Simulation summary

Q: What does HSE06@PBE give for the (010) surface of alumotantite (AlTaO4) (5.6 Å thick film)?
A: The electron affinity is 2.44 eV.

Task: estimate the PET-OMat-S (machine-learned potential) result for the (100) LiYAlSi2 surface in No. 44 (4.0 Å thick film).
Answer: surface energy 0.88 J/m2